Computed values

## YCu2Se3 (C2/m)
r2SCAN meta-GGA results
4d-projected electron count per Y site in the occupied bands: 1.9
3d-projected electron count per Cu site in the occupied bands: 9.7
DOS-weighted average of E − EF over occupied Cu 3d states: -2.20 eV
4p-projected electron count per Se site in the occupied bands: 4.7
DOS-weighted average of E − EF over occupied Se 4p states: -2.76 eV

## arsenic monosulfide (No. 19)
r2SCAN+rVV10 results
4s-projected electron count per As site in the occupied bands: 1.8
arsenic 4s band centre (filled states only, valence band top at zero): -9.84 eV
4p-projected electron count per As site in the occupied bands: 2.8
3p-projected electron count per S site in the occupied bands: 4.4
sulfur 3p band centre (filled states only, valence band top at zero): -2.61 eV

## Sc4Au5In (No. 123)
r2SCAN meta-GGA results
5p-projected electron count per In site in the occupied bands: 2.4
DOS-weighted average of E − EF over occupied In 5p states: -3.57 eV

## Bi4In2S9 (No. 165)
r2SCAN+rVV10 results
6s-projected electron count per Bi site in the occupied bands: 2.0
bismuth 6s band centre (filled states only, valence band top at zero): -10.22 eV
6p-projected electron count per Bi site in the occupied bands: 2.1
5s-projected electron count per In site in the occupied bands: 0.9
indium 5s band centre (filled states only, valence band top at zero): -6.69 eV
5p-projected electron count per In site in the occupied bands: 1.6